Computed values

Compound	Symmetry	System	Theory	Result
GaInLa	P-6m2, #187	-	PBE+D3(BJ)	density of states within about 0.2 eV of the Fermi level 0.513 states/eV per atom; mean Fermi velocity 5.497 10⁵ m/s
ordered Hf₀.₅Ti₀.₅IrSi₂	Pm, #6	-	RPBE	density of states within about 0.2 eV of the Fermi level 0.539 states/eV per atom
AlVHf₃Si₃	Pm, #6	-	PBEsol	density of states within about 0.2 eV of the Fermi level 0.333 states/eV per atom
Si₃CSn₂	P3m1, #156	-	AM05	density of states within about 0.2 eV of the Fermi level 0.141 states/eV per atom
MoNiCuAl	Pmmm	-	rSCAN	density of states within about 0.2 eV of the Fermi level 0.956 states/eV per atom; mean Fermi velocity 2.696 10⁵ m/s
Cu₂AgNi	R3m, #160	-	r2SCAN	density of states within about 0.2 eV of the Fermi level 0.513 states/eV per atom; mean Fermi velocity 5.666 10⁵ m/s
Pt₇Ir	Cmmm, #65	-1% equibiaxial strain in (001)	r2SCAN	density of states within about 0.2 eV of the Fermi level 1.542 states/eV per atom
Ag2Au2OSe	Amm2	-	PBE	density of states within about 0.2 eV of the Fermi level 0.085 states/eV per atom